First-principles data

With rev-vdW-DF2, we obtain for the band of the symmetric C-H stretch of CH3 bonded to O (2 modes per cell) at the reacting site after the step O-H* + SiPh(OMe)3 → O-SiPh(OMe)2* + MeOH on (101) surface of α-cristobalite SiO2 with 4.9 Q³ silanols/nm² (A_cell = 1.6 nm²) (remark: such values missed their lab check in r2SCAN+rVV10; the product may have lower forms) an intensity-weighted average harmonic wavenumber of 2937 cm-1.

With r²SCAN+rVV10, we obtain for a gain peak (mostly the Si-H stretch of SiH bonded to three Si; the lower in wavenumber of 2 such) in the infrared difference spectrum (after less before, reacting groups only, field normal to the surface, 20 cm-1 line width) of the step N-H* + MoO2Cl2 → N-MoO2Cl* + HCl on Si(100)-(2×1):H,NH2 (one of each per dimer, NH2 at the same end of every dimer in a row) (A_cell = 1.2 nm²) (remark: the product may have lower forms) a harmonic frequency of 2153 cm-1.

With r²SCAN+rVV10, we obtain for the band of the Mo-C stretch of C bonded to Mo and O (the higher in wavenumber of 2 such; one mode per cell) at the reacting site after the step Mo(CO)6 → Mo(CO)5* + CO on β-Si3N4(0001) with 6.0 NH2 and 6.0 NH per nm² (1.5 nm² cell) (remark: such values missed their lab check in r2SCAN+rVV10; the product may have lower forms) a harmonic frequency of 475 cm-1 and a harmonic frequency with H replaced by D of 475 cm-1.

Calculations on the H_i-La_Al complex in sapphire (alumina) (charge +1, C1 symmetry, local vibrational mode: the highest of 2, mainly a stretch of O-H) with DFT (r2SCAN) (remark: rough, as the stretch pulls hard on its neighbours) yield a harmonic vibrational frequency of 3368 cm-1, a wavenumber ν̃ in the harmonic approximation for ²H on the defect's H site of 2448 cm-1 and a harmonic frequency ω with an O atom 0.98 Å away from the defect's H labeled as ¹⁸O instead of ¹⁶O of 3357 cm-1.

Calculations on the N_i-N_i complex in monoclinic hafnium oxide [P21/c, no. 14] (charge +4, Ci symmetry, local vibrational mode: the 3rd highest of 5, shared by the defect's N and N) with RPBE at r²SCAN's lattice (remark: its lab check passed, but had no case like this) yield a harmonic vibrational frequency of 840 cm-1.

Calculations on interstitial C next to interstitial C in 4H-SiC [P63mc] (4H polytype, charge 0, Cs symmetry, local vibrational mode: the 6th highest of 7) with DFT (r2SCAN) (remark: may lie within the host's longitudinal optical band) yield a harmonic vibrational frequency of 967 cm-1.